Calculated properties

La₃Ag₂NiSn₃ [P6̄2m, #189] was studied in HSE06 hybrid DFT, where its bulk modulus equals 68 GPa.
Within PET-OMat-S (machine-learned potential), MgAg₄Sn [F4̄3m, #216] is found to have a bulk modulus of 70 GPa.
Pb₃HgTe₄ [P4/mmm, #123] was studied in GFN1-xTB (tight binding), where its bulk modulus equals 88 GPa.
Within PET-OMAD-S (machine-learned potential), ordered Ga₂S₀.₅Se₂.₅ [C2/m, #12] is found to have a bulk modulus of 40 GPa.
PdPt2NiGe2 [P3m1] was studied in MACE-MPA-0 (machine-learned potential), where its bulk modulus equals 144 GPa.
Within SevenNet-l3i5 (machine-learned potential), Li₂CdSiS₂Se₂ [Cc, #9] is found to have a bulk modulus of 36 GPa.
CoIrHf₃Si₄ [Cm, #8] was studied in PET-OMat-S (machine-learned potential), where its bulk modulus equals 166 GPa.
aluminum monotelluride [Fm3̄m, #225] (on the lattice of InTe) was studied in GGA-PBEsol, where its bulk modulus equals 23 GPa.
Within PET-OMat-S (machine-learned potential), Sr2GaSiP [P21/m] is found to have a bulk modulus of 36 GPa.
UFe₄Al [F4̄3m, #216] was studied in MACE-MPA-0 (machine-learned potential), where its bulk modulus equals 135 GPa.
Within PET-OMAD-S (machine-learned potential), Hg₃SnSe₂Te₂ [P4/mmm, #123] is found to have a bulk modulus of 60 GPa.
Within HSE06 hybrid DFT, WNi₄ [I4/m, #87] is found to have a bulk modulus of 257 GPa.
Within r2SCAN meta-GGA, HfMo5 [Cmmm] is found to have a bulk modulus of 234 GPa.
Within PET-OMat-S (machine-learned potential), Fe₄Ir₂GaGe [P4̄m2, #115] is found to have a bulk modulus of 173 GPa.
Co₂BiSbO₈ [Immm, #71] was studied in MACE-MPA-0 (machine-learned potential), where its bulk modulus equals 121 GPa.
Within PET-OMat-S (machine-learned potential), Zr₃NbCN₂ [Imm2, #44] is found to have a bulk modulus of 202 GPa.